Simulation summary

La + Au system (two neutral atoms in free space), classical trajectories on the repulsive branch of the lowest potential curve found, at the stated c.m. energy by scalar-relativistic r²SCAN (remark: not checked against measurements) → σm at 100 eV 5.66 Å², σm at 300 eV 3.82 Å², σm at 1000 eV 2.28 Å², σm at 3000 eV 1.29 Å²
V + Hg system (two neutral atoms in free space), classical trajectories on the repulsive branch of the lowest potential curve found, at the stated c.m. energy by scalar-relativistic MP2 (remark: not checked against measurements) → σm at 100 eV 4.59 Å²
Te + I system (two neutral atoms in free space), classical trajectories on the repulsive branch of the lowest potential curve found, at the stated c.m. energy by scalar-relativistic MP2 (remark: not checked against measurements) → σm at 100 eV 6.11 Å², σm at 300 eV 3.86 Å²
Sc + La system (two neutral atoms in free space), classical trajectories on the repulsive branch of the lowest potential curve found, at the stated c.m. energy by scalar-relativistic LDA (remark: not checked against measurements) → σm at 100 eV 4.56 Å², σm at 300 eV 2.81 Å², σm at 1000 eV 1.45 Å², σm at 3000 eV 0.749 Å²
C + Ne system (two neutral atoms in free space), classical trajectories on the repulsive branch of the lowest potential curve found, at the stated c.m. energy by scalar-relativistic PBE0 (remark: not checked against measurements) → σm at 100 eV 1.34 Å², σm at 300 eV 0.718 Å², σm at 1000 eV 0.288 Å², σm at 3000 eV 0.0954 Å²
Ag + Bi system (two neutral atoms in free space), classical trajectories on the repulsive branch of the lowest potential curve found, at the stated c.m. energy by scalar-relativistic r²SCAN (remark: not checked against measurements) → σm at 100 eV 5.84 Å², σm at 300 eV 3.87 Å², σm at 1000 eV 2.23 Å², σm at 3000 eV 1.25 Å²
Pd + Au system (two neutral atoms in free space), classical trajectories on the repulsive branch of the lowest potential curve found, at the stated c.m. energy by scalar-relativistic LDA (remark: not checked against measurements) → σm at 100 eV 5.39 Å², σm at 300 eV 3.55 Å², σm at 1000 eV 2.07 Å², σm at 3000 eV 1.18 Å²
V + Bi system (two neutral atoms in free space), classical trajectories on the repulsive branch of the lowest potential curve found, at the stated c.m. energy by scalar-relativistic r²SCAN (remark: not checked against measurements) → σm at 100 eV 5.02 Å², σm at 300 eV 3.09 Å², σm at 1000 eV 1.66 Å², σm at 3000 eV 0.890 Å²
As + Xe system (two neutral atoms in free space), classical trajectories on the repulsive branch of the lowest potential curve found, at the stated c.m. energy by scalar-relativistic MP2 (remark: not checked against measurements) → σm at 100 eV 5.22 Å², σm at 300 eV 3.19 Å²
an isolated pair of neutral B and Co atoms, lowest electronic state found, classical scattering by the repulsive part of the potential, by centre-of-mass energy by scalar-relativistic CCSD(T) (remark: not checked against measurements) → σm at 100 eV 1.71 Å², σm at 300 eV 0.984 Å², σm at 1000 eV 0.436 Å², σm at 3000 eV 0.176 Å²
Ar + Tl system (two neutral atoms in free space), classical trajectories on the repulsive branch of the lowest potential curve found, at the stated c.m. energy by scalar-relativistic ωB97M-V (remark: not checked against measurements) → σm at 100 eV 4.78 Å², σm at 300 eV 2.87 Å², σm at 1000 eV 1.54 Å², σm at 3000 eV 0.793 Å²
an isolated pair of neutral Sc and Kr atoms, lowest electronic state found, classical scattering by the repulsive part of the potential, by centre-of-mass energy by scalar-relativistic PBE0 (remark: not checked against measurements) → σm at 100 eV 4.34 Å², σm at 300 eV 2.52 Å², σm at 1000 eV 1.23 Å², σm at 3000 eV 0.596 Å²